DFT results

Crystal; Case; Functional; Remark; Result
H2* → 2 H* on Al/Rh-terminated RhAl(110) at 8.9 CH3 nm⁻² precoverage; 1.01 nm² cell; RPBE//rev-vdW-DF2; not checked against measurements; ΔrE for separately adsorbed species 0.04 eV
Ru(10-10) with 1.1 F/nm² on the terrace; etch step *RuF4 + *F → RuF5(g) (the Ru is an adatom, and takes F from the terrace), 0.92 nm² cell; RPBE//r2SCAN+rVV10; "not checked against measurements; its electronic state is in doubt; other bonds change too; r2SCAN+rVV10's magnetism here may be an artefact; the open-shell product is less sure"; "overall reaction energy to the desorbed products 4.29 eV; E_des(product) 4.25 eV; E_des of the product from its lowest-energy adsorbed state found 4.11 eV"
the reaction Si(CH3)2(N(C(CH3)(NCH(CH3)2))(CH(CH3)2))* → iPr-amd* + Si(CH3)2* on Co(0001); iPr-amd: N,N'-diisopropylacetamidinate; rev-vdW-DF2; not checked against measurements; ΔrE for separately adsorbed species -0.28 eV
Si(001)-2×1 surface terminated by a top layer of Ge, otherwise free of adsorbates; "reaction SnH2* → SnH* + H* (decomposition of an adsorbed fragment; the group's H moves to a surface Ge atom that is two bonds from its site) bridging the two atoms of one dimer (Ge and Ge), 2.36 nm² cell"; RPBE//r2SCAN+rVV10; not checked against measurements; ΔE_rxn (product minus reactant energy) -0.45 eV
reaction Hf(MeCp)2(NH3)* → Hf(MeCp)2(NH2)* + H* on Hf/N-terminated HfN(100); -; RPBE//rev-vdW-DF2; this method puts whole depositions too far uphill; ΔrE for separately adsorbed species -2.19 eV
diamond(001)-2×1, otherwise covered with H; reaction CH3* + H* → CH4(g) (recombinative desorption) at the two atoms of one dimer (C-CH3 and C-H), 1.01 nm² cell; HSE06-D3(BJ)//r2SCAN+rVV10; not checked against measurements; "reaction energy ΔEr to the isolated products 3.14 eV; energy change of reaction up to the adsorbed products 2.99 eV; energy required to desorb the gaseous product 0.15 eV"
hydroxylated MgO(111) with 13.1 OH per nm² in bridging sites; etch step *Mg + *OH + HCl(g) + H2O(g) → *Mg-Cl + H2O(g) + H2O(g) (HCl turning OH into H2O, with H2O as the proton's relay), 0.91 nm² cell; r2SCAN+rVV10; not checked against measurements; "energy of the separated products relative to the separated reactants -0.37 eV; reaction energy from separated reactants to adsorbed products -1.07 eV; product desorption energy (total for both gas molecules) 0.71 eV"
the reaction MeCpH* → (MeCp)* + H* on Rh(100); MeCpH: 1-methylcyclopentadiene; r2SCAN+rVV10//rev-vdW-DF2; not checked against measurements; ΔrE for separately adsorbed species -0.82 eV